Calculated properties

| compound | space group | system | method | remark | result |
|---|---|---|---|---|---|
| oxygen vacancy close to the interface between nitrided SiO2 and Si(110) | - | distance to interface 1 = 3.4 Å, in a-SiO2, Si coordination number 2 | HSE06 | one site in one model; this method missed its lab check | disproportionation energy U_eff for 2 D^q → D^(q+1) + D^(q−1), q = +1 -1.50 eV |
| Rh(CH2CHCHCH2)Cp adsorbed on Rh(111) precovered with 5.7 NH per nm² | - | cell cross-section 1.57 nm^2 | r2SCAN+rVV10//rev-vdW-DF2 | the same calculation in rev-vdW-DF2 missed its lab check on clean surfaces; the slab's lower magnetic state isn't used | formation energy (against Rh(CH2CHCHCH2)Cp(g)) -1.47 eV; shift in adsorption energy vs. the clean surface (positive if weaker) 1.82 eV |
| Nb | Im-3m | Hf migration by the vacancy mechanism, on Nb's site, paired with a vacancy of Nb | r²SCAN | - | Bader charge on Hf at the saddle point 0.80 e; Hf magnetic moment at the saddle point 0 μB; relaxation volume at the saddle point -4.3 Å³; d_min(Hf-Nb) at the TS 2.89 angstrom |
| cubic ZnS | - | titanium on the zinc site (Ti_Zn), most favourable atomic arrangement for each defect charge | DD-r2SCAN | not checked against measurements | (2+/+) double donor level above the valence band 0.80 eV; rate of change with pressure of E_T − E_V for the (+2/+1) level -28 meV/GPa; pressure derivative of the (+2/+1) level depth below the conduction-band minimum 90 meV/GPa |